Calculated properties

[DFT (PBEsol)] TaPt2Ni [Pmmn, orthorhombic]: cell volume per atom = 14.3 Å3/atom
[HSE06 hybrid DFT] PbBeSTe [I-4m2, tetragonal]: theoretical electronic band gap = 1.24 eV
[r2SCAN meta-GGA] Ta2FeIr2NiZn2 [P-4m2, tetragonal] (remark: doubtful: it relaxed to a cell whose proportions differ from the given one's by over 8%): cell volume per atom = 14.0 Å3/atom
[DFT (PBEsol)] SnPtS2Te2 [Imm2, orthorhombic]: D(E) averaged from about 0.4 eV below to about 0.4 eV above EF = 0.284 states/eV per atom
[PBEsol+DMFT] LaCuO3 [R-3c], +1% biaxial strain in the (0001) plane, other dimensions held: theoretical electronic band gap = 0.00 eV
[r2SCAN+rVV10] FePt3Ni2 [P1, triclinic], P1 order (remark: doubtful: it includes the strain energy of another functional's geometry): ΔEf = -0.17 eV atom⁻¹
[sX-LDA] InB3P4 [Cm, monoclinic]: theoretical electronic band gap = 0.00 eV
[r2SCAN+SOC] LuVNO [P4/mmm]: highest spin moment of any atom = 2.420 Bohr magnetons, largest orbital moment magnitude on any atom = 0.027 Bohr magnetons